r2SCAN ΔSCF on r2SCAN+rVV10 geometries gives a Cl atom (bonded to Al of the surface) of the adsorbed product of the step MoCl5 → MoCl4* + Cl* on adsorbate-free Al(111) (adsorbed at a surface density of 0.91 × 10¹⁴ per cm²) (remark: its lab check passed, but had no case like this; the product may have lower forms) a binding energy of the Cl 2p3/2 photoemission line (zero at the Fermi level, calibrated using one measured line) of 197.98 eV.